DFT results

1. Y3Mg2Ni2 (Cmmm): DFT (r2SCAN) volume 22.9 Å³ per atom
2. MnRhCuGa (F-43m): DFT (r2SCAN) interband ε2 (0.5 eV) 64, interband ε2 (0.75 eV) 53, interband ε2 (1 eV) 33, interband ε2 (1.25 eV) 23, interband ε2 (1.5 eV) 20, interband ε2 (2 eV) 17
3. Cu7Mn11O24 (C2/m): r2SCAN+U volume 10.4 Å³ per atom
4. Ni6IrPt (P4/mmm): DFT (r2SCAN) mean Bader basin volume (Ni) 10.2 Å³, mean Bader basin volume (Ir) 16.2 Å³, mean Bader basin volume (Pt) 16.7 Å³
5. Gd2W2O9 (P-1): DFT (r2SCAN) gap slope with pressure -4.4 meV/GPa, calculated gap slope with log volume 0.51 eV, calculated least direct gap slope with log volume 0.57 eV, log moment slope with log volume 0.01, hydrostatic bulk modulus 116 GPa
6. CaSnO2S (P4mm): DFT (r2SCAN) bulk over shear modulus 2.04, longitudinal sound speed 6.07 km/s, transverse sound speed 3.30 km/s, mean sound speed 3.68 km/s, Debye temperature 426 K, minimum lattice thermal conductivity 1.1 W/(m K)
7. AgTeSe (P1): r2SCAN + SOC valence spin splitting 10 meV, valence spin splitting coefficient α 0.44 eV Å, conduction spin splitting 27 meV, conduction spin splitting coefficient α 0.54 eV Å
8. Mg2Pd5Zn5 (C2/m): DFT (r2SCAN) colour CIELAB (L*) 85, colour CIELAB (a*) 1, colour CIELAB (b*) 18, colour CIELAB (C*) 18
9. KNa2VBr6 (R3): r2SCAN+U+rVV10 shifted to the HSE06 gap onset of direct absorption at 1 per μm 2.87 eV, calculated onset above band gap 0.13 eV, onset of direct absorption at 10 per μm 4.67 eV, direct absorption at 589 nm 0.00 per μm, efficiency of an ideal solar cell 0.5 μm thick by direct absorption 5.3 %
10. Mg5PdAu2In2 (P4/mbm): DFT (r2SCAN) colour CIELAB (L*) 93, colour CIELAB (a*) -1, colour CIELAB (b*) 1, colour CIELAB (C*) 2
11. CsAgPuSe3 (Cmcm): r2SCAN+rVV10 energy above hull 0.0 meV/atom, cohesive energy 3.96 eV/atom, density 6.69 g/cm³, formation energy with spin-orbit coupling -1.342 eV/atom
12. YPd4In6 (I-42m): DFT (r2SCAN) mean interband ε2 from 800 to 2500 nm 32
13. CaYRh4 (F-43m): DFT (r2SCAN) states at the Fermi level per eV per atom of its element (Ca 3d) 0.11, states at the Fermi level per eV per atom of its element (Y 4d) 0.23, states at the Fermi level per eV per atom of its element (Rh 4d) 0.84
14. CrIrAl2 (Fm-3m): DFT (r2SCAN) mean Bader charge (Cr) 0.29 e, mean Bader charge (Ir) -4.20 e, mean Bader charge (Al) 1.95 e
15. CsHoBeS3 (Cmcm): r2SCAN+rVV10 mean electron effective mass 0.61 electron masses
16. Na3YIn2O6 (C2/m): DFT (r2SCAN) mean Bader charge (Na) 0.87 e, mean Bader charge (Y) 2.19 e, mean Bader charge (In) 1.86 e, mean Bader charge (O) -1.42 e